[DFT-r2SCAN] (230)-oriented MgBeGeSiN4 surface (#7) (remark: may be polar): surface energy per unit area = 2.19 J m⁻²
[DFT-r2SCAN] KAu4Ga6 (I4/mmm), (001) surface: surface energy per unit area = 0.51 J m⁻²
[DFT-r2SCAN] (001)-oriented SrMo5O8 surface (#14): surface energy per unit area = 1.12 J m⁻²
[DFT-r2SCAN] (0001)-oriented TbFe6Ge4 surface (#166): surface energy per unit area = 1.40 J m⁻²